First-principles data

Q: What does r2SCAN+rVV10 with HSE06 band edges give for Ta(110) on NaCl(001) (rock salt structure)?
A: The electron Schottky barrier is 2.09 eV.

Task: estimate the r2SCAN with HSE06 band edges result for a Mg/GaAs (100) Schottky junction (remark: this method failed a lab check: a barrier's change between two contacts on one III–V crystal; this method failed a lab check: a barrier's change between two nitrides or other such compounds on Si or Ge).
Answer: electron Schottky barrier 0.35 eV and hole Schottky barrier 0.87 eV
In experiments on Mg on GaAs, the Schottky barrier for electrons is 0.62 eV (I/V curves) and the Schottky barrier for holes is 0.55 eV (single crystal, (100) face, p-type, I-V).

Task: estimate the r2SCAN+rVV10 with HSE06 band edges result for Cd (0001) bonded to β-YF3-structured YF₃ (111).
Answer: electron Schottky barrier 3.88 eV

Task: estimate the r2SCAN with HSE06 band edges result for an In/AlP (001) Schottky junction (remark: this method failed a lab check: a barrier's change between two contacts on one III–V crystal; this method failed a lab check: a barrier's change between two nitrides or other such compounds on Si or Ge).
Answer: electron Schottky barrier 0.99 eV and hole Schottky barrier 1.27 eV

Q: What does r2SCAN with HSE06 band edges give for a ScNi₂/AlN (0001) Schottky junction (remark: this method failed its lab check)?
A: The electron Schottky barrier is 3.04 eV and the hole Schottky barrier is 2.57 eV.

Q: What does r2SCAN with HSE06 band edges give for an AuGa/Ge (111) Schottky junction (remark: this method failed its lab check)?
A: The electron Schottky barrier is 0.75 eV and the hole Schottky barrier is -0.10 eV.

Task: estimate the r2SCAN meta-GGA result for Te substituting for As at the Au(001)/GaAs(001) interface (1.56×10¹⁴ cm⁻²) (remark: a lone dopant may differ; an idealized interface; this method failed its lab check on Si and Ge).
Answer: Schottky barrier height for electrons, φBn 0.29 eV and Schottky barrier height for holes 0.67 eV

Q: What does r2SCAN with HSE06 band edges give for a TaNi₂/Ga₂AsSb (110) Schottky junction (remark: this method failed its lab check)?
A: The electron Schottky barrier is -0.03 eV and the hole Schottky barrier is 0.44 eV.

Q: What does r2SCAN with HSE06 band edges give for a ScAs/ZnO (0001) Schottky junction (remark: this method failed its lab check)?
A: The electron Schottky barrier is -1.09 eV and the hole Schottky barrier is 3.58 eV.

Q: What does r2SCAN+rVV10 with HSE06 band edges give for RhTe₂/ML MoSSe (S side down) (remark: this method failed a lab check: a barrier's change between two contacts, against spectra)?
A: The electron Schottky barrier is 0.583 eV and the hole Schottky barrier is 1.364 eV.

Q: What does r2SCAN meta-GGA give for NiSi₂(110)/Si(110) interface with Y substituted for Ni (1.59×10¹⁴ cm⁻²) (remark: another sort of site lies lower; a lone dopant may differ; an idealized interface; this method failed its lab check)?
A: The Schottky barrier height for electrons, φBn is 0.14 eV and the Schottky barrier height for holes is 0.64 eV.

Q: What does r2SCAN+rVV10 with HSE06 band edges give for Sb (0001)/ML HfS₂ (remark: this method failed a lab check: a barrier's change between two contacts, against spectra)?
A: The electron Schottky barrier is 0.237 eV and the hole Schottky barrier is 1.816 eV.